formula; symmetry; case; method; Bader charge of Hf (ground state) [e]; change in the Bader charge of Hf (from the perfect crystal) [e]
monoclinic HfO2; P21/c; In on Hf's site next to S on O's site, charge +3, on the O site with 4 Hf at 2.14 to 2.25 Å, atom: Hf with 6 O at 1.97 to 2.34 Å and 1 S at 2.67 Å, 2.4 Å from the defect; r2SCAN meta-GGA; 2.58; -0.07